Computed values

Calculations on Mn3Ni20P6 [Fm-3m] with r2SCAN yield a mean atoms-in-molecules (AIM) charge on Mn of 0.89 e, a mean atoms-in-molecules (AIM) charge on Ni of -0.01 e and a mean atoms-in-molecules (AIM) charge on P of -0.42 e.
Calculations on NbNi₄Zn₅ [P4/mmm, #123] with r2SCAN yield a mean atoms-in-molecules (AIM) charge on Nb of 0.60 e, a mean atoms-in-molecules (AIM) charge on Ni of -0.25 e and a mean atoms-in-molecules (AIM) charge on Zn of 0.08 e.